G0W0@ωB97X-D3(BJ)//ωB97X-D3(BJ) predicts that gaseous AlO(OH) (name: hydroxooxoaluminium) (remark: not checked against measurements) has an IE of occupied level 2, numbered from the top with degenerate levels merged of 11.2 eV, an IE of occupied level 3, numbered from the top with degenerate levels merged of 13.9 eV, an IE of occupied level 4, numbered from the top with degenerate levels merged of 14.4 eV, an IE of occupied level 5, numbered from the top with degenerate levels merged of 19.3 eV, an IE of occupied level 6, numbered from the top with degenerate levels merged of 26.5 eV and an IE of occupied level 7, numbered from the top with degenerate levels merged of 32.3 eV.
rev-vdW-DF2 predicts that the reaction ScCp2Cl* → ScCpCl* + (Cp)* on Al/Sc-terminated Al3Sc(111) precovered with 10.3 Sc per nm² (2.03 nm² cell) (remark: the program warned about an electronic state; DFT didn't follow the whole path) has a length of the breaking Sc-C bond in the transition state of 2.47 Å, an absolute value of the transition-state imaginary frequency, frozen slab of 122 cm^-1 and a ΔE_ZPE‡ for the forward reaction of -0.12 eV.
DD-r2SCAN gives Be on Ga's site next to F on N's site in wurtzite GaN (P63mc) (in its lowest form at each charge) (remark: not checked against measurements) a lowest eigenvalue of the elastic dipole tensor in charge state +1, with the Fermi level at the VBM (positive for lattice expansion) of -6.4 eV, a middle eigenvalue of the elastic dipole tensor, charge state +1, EF at the valence band maximum (positive for lattice expansion) of -2.6 eV and a highest elastic dipole principal value for the defect with charge +1, Fermi level at the top of the valence band (expansion positive) of 3.6 eV.
RPBE//rev-vdW-DF2 predicts that Al(N(CH3)2)2(acac) adsorbed on Al-terminated NiAl(100) (acac: acetylacetonate) (remark: the same calculation in rev-vdW-DF2 missed its lab check on binding energies) has a Gibbs free energy change on adsorption (harmonic) at 200 °C and 10 Pa of 0.12 eV, a Gibbs free energy change on adsorption (harmonic) at 300 °C and 10 Pa of 0.48 eV and a Gibbs free energy change on adsorption (harmonic) at 400 °C and 10 Pa of 0.84 eV.
LAK with a full core hole on r2SCAN geometries gives an O atom (neighbours Ga at 1.89 Å (which has 4 O), Ga at 1.94 Å (5 O), Ga at 1.95 Å (4 O); 3.29 Å from the defect) at an O vacancy (charge +2; the missing O was bonded to 1 In and 2 Ga; nearest metals Ga at 2.1 Å, Ga at 2.3 Å, In at 3.2 Å, In at 3.4 Å and Ga at 3.5 Å) in amorphous 1:2:1 indium-gallium-zinc oxide (remark: such values missed their lab check; a learned potential made the glass; the structure isn't a minimum in HSE06; includes a lasting rearrangement of the glass) an O K-edge absorption onset shift relative to the same atom without the defect of 0.27 eV and a defect-induced shift of the same atom's O K-edge absorption centroid of 0.11 eV.
DFT-PBEsol gives the band of the O-H stretch of weakly hydrogen-bonded OH bonded to Si (the lower in wavenumber of 2 such; one mode per cell) at the reacting site after the step O-Ru(C5H5)* + H2O + H2O → O-Ru(OH)* + CpH + H2O (earlier: RuCp2 binds at O-H and loses Cp as CpH) on OH-terminated α-cristobalite SiO2(101) with 4.9 single Si-OH groups per nm² (1.6 nm² cell) (remark: not checked against measurements; the product may have lower forms) an IR band intensity per simulation cell (electric field along the surface normal) of 0.2 km/mol.
CCSD(T) with measured sublimation enthalpies and rev-vdW-DF2's formation energy of the solid predicts that the reaction MoBr4(g) + 12 SiH2Cl2(g) → MoSi2(s) + 8 SiHCl3(g) + 2 SiBr2(g) + 8 H2(g) has a 298 K reaction enthalpy of -2.48 eV.
r2SCAN+rVV10 gives a shorted MIM capacitor with a wurtzite Al0.75Sc0.25N(0001) dielectric and V(110) electrodes (8 cation planes thick, ordered alloy with zigzag chains of the rarer cation, bcc V strained to fit the film, single domain, planes counted from the interface that the polarization points away from) (remark: not checked against measurements; the electrode is strained by up to 5.3%; an interface reacted) an out-of-plane polar shift between the cation and anion sublattices at cation layer 1 of 1.17 Å, an out-of-plane polar shift between the cation and anion sublattices at cation layer 2 of 0.56 Å, an out-of-plane polar shift between the cation and anion sublattices at cation layer 3 of 0.56 Å, an out-of-plane polar shift between the cation and anion sublattices at cation layer 4 of 0.56 Å, an out-of-plane polar shift between the cation and anion sublattices at cation layer 5 of 0.57 Å and an out-of-plane polar shift between the cation and anion sublattices at cation layer 6 of 0.57 Å.
hybrid DFT (HSE06) gives interstitial O complexed with Zr replacing Hf in monoclinic hafnium(IV) oxide (P21/c, no. 14) (charge +1, spin 1/2, about C1 symmetry, nucleus: Hf with 7 O at 2.05 to 2.26 Å, 3.22 Å from the atom with the most spin) (remark: this charge is never the stable one; the isotropic part lacks core polarization) a smallest-magnitude principal value of the ¹⁷⁷Hf hyperfine tensor of -4.74 MHz, a principal component of A(¹⁷⁷Hf) with the second-largest magnitude of -5.62 MHz and a ¹⁷⁷Hf principal hyperfine coupling constant (largest in magnitude) of -6.07 MHz.
RPBE on rescaled r2SCAN geometries predicts that an unsupported (0001) film with a thickness of 0.87 nm, made of TaSi2 (tantalum disilicide) (P6222, no. 180) (4 atomic layers, 300 K, current along [10-10]) (remark: not checked against measurements) has a conductance per unit width in the ballistic limit of 6.37 G₀/nm, a ballistic conductance per unit cross-sectional area of 0.559 ×10¹⁵ S/m², a (G_bal/A)/(G_bal/A)_bulk of 1.58 and a relative conductivity σ/σ_bulk (constant-τ approximation, same τ for both) of 1.27.
DFT-PBEsol predicts that randomly distributed substitutional Ta on Ir sites in Ir (iridium) (Fm-3m, no. 225) (5.8 per 100 lattice sites) has a ρ of 22.3 g/cm3 and a volume change relative to the perfect crystal with the same number of lattice sites (uncertainty at least 0.5 percentage points) of 1.1 %.
rev-vdW-DF2 predicts that the reaction SiH3N(CH3)2* → N(CH3)2* + SiH3* on Si-terminated PtSi(011) (axes b < a < c) precovered with 3.8 N(CH3)2 per nm² (1.58 nm² cell) (remark: this method missed its lab check on clean surfaces' barriers; it binds differently on the clean surface) has a transition-state destabilization relative to the clean surface, both energies referenced to the gas (positive = less stable) of 1.01 eV.